Calculated properties

| formula | symmetry | functional | remark | highest-frequency Γ mode without LO–TO splitting [cm^-1] |
|---|---|---|---|---|
| monoclinic Ca2 La1 O6 Sb1 | Pc, no. 7 | DFT (r2SCAN) | without LO-TO splitting | 684 |
| tetragonal B4 Ba5 O14 Te1 | P4/mnc, no. 128 | DFT (r2SCAN) | without LO-TO splitting | 1449 |
| monoclinic F3 K1 O1 Te1 | P2_1, no. 4 | DFT (r2SCAN) | without LO-TO splitting | 860 |
| Ba2SrCaSe4 | P2/m | r²SCAN+rVV10 | without LO-TO splitting | 188 |
| orthorhombic S1 Sn1 | Cmcm, no. 63 | r²SCAN+rVV10 | has imaginary modes; without LO-TO splitting | 294 |
| tetragonal Mg2 Mn1 O4 Zn1 | I-42m, no. 121 | r²SCAN+U | without LO-TO splitting | 536 |
| tetragonal Cr2 Gd1 Li1 O8 | I-4m2, no. 119 | DFT (r2SCAN) | has imaginary modes; without LO-TO splitting | 968 |
| stannite Cu2MgSnS4 | - | DFT (r2SCAN) | without LO-TO splitting | 367 |
| Ba3O2S | P-3m1 | DFT (r2SCAN) | without LO-TO splitting | 355 |
| orthorhombic Ba1 La2 Ni1 O5 | Immm, no. 71 | r²SCAN+U | has imaginary modes; without LO-TO splitting | 647 |
| ThOTe | P4/nmm | r²SCAN+rVV10 | without LO-TO splitting | 409 |
| trigonal Al2 Mo1 O9 Sr3 | P-3m1, no. 164 | DFT (r2SCAN) | without LO-TO splitting | 828 |